First-principles data

1. Hf4CO2N [#123]: DFT (r2SCAN) volume per atom 11.7 A^3/atom
2. ZrIrCo [#74]: PET-OMat-S (machine-learned potential) volume per atom 15.4 A^3/atom
3. tetragonal CaWO4, +3% biaxial strain parallel to (100): LMBJ (remark: doubtful) directionally averaged hole effective mass (harmonic mean) 2.788 m_0
4. Ga2Al4N3P3 [#156]: vdW-DF volume per atom 16.2 A^3/atom
5. CrRuP [Pnma], +2.4% biaxial strain in the (001) plane: PBEsol+DMFT maximum long-time d-shell magnetic moment in the paramagnetic phase 3.457 μ_B, maximum short-time (τ = 0) d-shell moment 3.709 μ_B
6. AlMoIrRh [#47]: DFT (r2SCAN) B0 255 GPa
7. rock-salt BaO [Fm-3m], +1.5% shear strain between [001] and [110]: rigid-ion Morse (force field) E(ε) − E(0) 0.250 meV per atom, shear stress 0.257 GPa
8. ZrSn2Te6 [P-31c]: HSE06+D3(BJ) calculated Eg 0.00 eV